DFT results

Calculations on a Ti atom (bonded to 2 O at 2.11 to 2.48 Å and 3 Al at 2.75 to 3.00 Å; bonded to the added O; in the electrode's outer plane) at O on C's site (2.1 Å into the electrode from the electrode's outer plane) in a stack of metal-insulator-metal stack (monoclinic HfO2(001), Ti3AlC(001) electrodes) with r2SCAN ΔSCF (remark: atoms' shifts narrowly missed their lab check; one small model of the interface; the stack's own moments are left out) yield a ΔEB(Ti 2p) relative to the same atom in the defect-free system of -0.18 eV.

Calculations on an oxygen-site vacancy next to an aluminum substitutional on titanium (V_O–Al_Ti) in anatase TiO2 (charge +1, atom: Ti with 5 O at 1.84 to 1.94 Å, 2.1 Å from the defect) with r2SCAN ΔSCF (remark: such values missed their lab check, which had only other elements; HSE06 may give another structure) yield a Ti 2p binding energy shift with respect to the pristine bulk of -0.25 eV, an initial-state term of ΔEB(Ti 2p) (defective minus perfect crystal) of -0.44 eV and a final-state contribution to the Ti 2p core-level shift relative to the perfect crystal of 0.19 eV.

Calculations on a Ti atom (bonded to 4 N at 2.08 to 2.12 Å; 2.1 Å from the defect's centre; 2.1 Å into the electrode from the electrode's outer plane) at an N vacancy (4.2 Å into the electrode from the electrode's outer plane) in a stack of amorphous SiO2 sandwiched between TiN(001) electrodes with 1.7 additional O atoms/nm² with r2SCAN ΔSCF (remark: atoms' shifts narrowly missed their lab check; one small model of the interface) yield a ΔEB(Ti 2p) relative to the same atom in the defect-free system of -0.43 eV.

With PBEsol ΔSCF on r2SCAN geometries, we obtain for a Ti atom (bonded to 1 H at 1.85 Å and 5 N at 2.01 to 2.18 Å; bonded to the added H; in the electrode's outer plane) at interstitial H (1.7 Å into the monoclinic HfO2(010) from the electrode's outer plane) in a stack of monoclinic HfO2(010) between TiN(001) electrodes (remark: atoms' shifts narrowly missed their lab check; one small model of the interface; the stack has a lower, rebuilt form; includes a wider rearrangement of the stack; atoms move off their sites) a ΔEB(Ti 2p) relative to the same atom in the defect-free system of -0.16 eV, a Ti 2p core-level shift in the initial-state approximation, with respect to the same atom in the absence of the defect of -0.28 eV and a final-state (screening) contribution to the Ti 2p binding energy shift relative to the same atom in the defect-free structure of 0.12 eV.

With HSE06 ΔSCF on r2SCAN geometries, we obtain for Mg on Ti's site in tetragonal SrTiO3 [I4/mcm] (charge -2, atom: Ti with 6 O at 1.84 to 2.04 Å, 3.9 Å from the defect) (remark: such values missed their lab check, which had only other elements) a Ti 2p binding energy shift with respect to the pristine bulk of -0.23 eV.

With r2SCAN ΔSCF, we obtain for interstitial oxygen next to a titanium substitutional on hafnium (O_i–Ti_Hf) in m-HfO2 (charge 0, on the O site with 3 Hf at 2.04 to 2.14 Å, atom: Ti with 7 O at 1.89 to 2.38 Å, part of the defect) (remark: such values missed their lab check, which had only other elements) a Ti 2p core-level binding energy shift relative to substitutional Ti on the Hf site in charge state 0 of -0.03 eV, a Ti 2p initial-state CLS vs. Ti_Hf (q = 0) of 0.03 eV and a core-hole screening contribution to the Ti 2p binding-energy shift with respect to substitutional Ti_Hf with charge 0 of -0.06 eV.

With LAK ΔSCF on r2SCAN geometries, we obtain for a Ti atom (bonded to 1 H at 1.74 Å and 5 N at 2.14 to 2.20 Å; bonded to the added H; 2.3 Å into the electrode from the electrode's outer plane that the polarization points towards) at interstitial H (2.6 Å into the electrode from the electrode's outer plane that the polarization points towards) in a stack of orthorhombic Hf0.5Zr0.5O2 between TiN(111) electrodes with 5.6 more O per nm² (remark: atoms' shifts narrowly missed their lab check; one small model of the interface; the oxide has a head-to-head domain wall) a ΔEB(Ti 2p) relative to the same atom in the defect-free system of -0.05 eV.

Calculations on a Ti atom (bonded to 1 O at 1.89 Å and 6 N at 2.05 to 2.34 Å; bonded to the added O; 2.1 Å into the electrode from the electrode's outer plane against the amorphous HfO2) at interstitial O (3.2 Å into the electrode from the electrode's outer plane against the amorphous HfO2) in a stack of amorphous HfO2/amorphous SiO2 stack sandwiched between TiN(001) electrodes with 1.7 additional oxygen atoms/nm² with PBEsol ΔSCF on r2SCAN geometries (remark: atoms' shifts narrowly missed their lab check; one small model of the interface) yield a ΔEB(Ti 2p) relative to the same atom in the defect-free system of 0.28 eV, a Ti 2p core-level shift in the initial-state approximation, with respect to the same atom in the absence of the defect of 0.23 eV and a final-state (screening) contribution to the Ti 2p binding energy shift relative to the same atom in the defect-free structure of 0.05 eV.

With LAK ΔSCF on r2SCAN geometries, we obtain for a Ti atom (bonded to 1 O at 1.97 Å and 5 N at 2.08 to 2.18 Å; 4.2 Å from the defect's centre; in the electrode's outer plane) at H on O's site (2.0 Å into the monoclinic ZrO2(010) from the electrode's outer plane) in a stack of monoclinic ZrO2(010) between TiN(001) electrodes with 5.5 more O per nm² (remark: atoms' shifts narrowly missed their lab check; one small model of the interface; includes a wider rearrangement of the stack; atoms move off their sites) a ΔEB(Ti 2p) relative to the same atom in the defect-free system of -0.60 eV.